Crystal & Case & Functional & Remark & Scatter (1σ) of the initial-state O 1s binding-energy shift among 8 sites, each averaged over the non-hydroxyl O within 4 Å of the defect, relative to the same atoms without it [eV] \\
\hline
amorphous Ga$_{2}$O$_{3}$ (a-Ga$_{2}$O$_{3}$) & O vacancy holding two H (charge +2) & r2SCAN & not checked against measurements; a learned potential made the glass; with the core hole its sign may differ & 0.05 \\